Simulation summary

r2SCAN+rVV10 gives trigonal TmInSnCl6 (thulium indium tin chloride) in P312, #149 a nearest neighbours (Tm–Cl) of 2.60 Å, a nearest neighbours (Sn–Cl) of 2.83 Å and a nearest neighbours (In–Cl) of 3.14 Å.